amorphous SiO2 with 4.1×10¹⁴ OH/cm², tricarbonyl(1,3-cyclohexadiene)ruthenium adsorbed on a full inhibitor layer of (dimethylamino)trimethylsilane (bound by SiMe3(NMe2) + H* → SiC3H9* + C2H7N; 2.8 per nm²), less one molecule per cell,, 1.45 nm² cell by optB88-vdW//r2SCAN+rVV10 (remark: not checked against measurements; one patch of a glass that a learned potential made; the slab has a lower form) → molecular adsorption energy (negative if bound) -0.90 eV
W(110) (clean surface), (tert-butylimido)tris(dimethylamido)tantalum adsorbed on a full inhibitor layer of butanethiol (bound by BuSH → C4H9* + S* + ½ H2; 2.7 per nm²), 1.48 nm² cell by rev-vdW-DF2//r2SCAN+rVV10 (remark: not checked against measurements) → molecular adsorption energy (negative if bound) -0.82 eV
amorphous Si3N4 with 4.3 NH2 and 4.3 NH per nm², carrying the product of Ru(tmm)(CO)3 → Ru(tmm)(CO)2* + CO, H2 adsorbed, 1.16 nm² cell by optB88-vdW//r2SCAN+rVV10 (remark: not checked against measurements; one patch of a glass that a learned potential made; the slab has a lower form) → molecular adsorption energy (negative if bound) -0.12 eV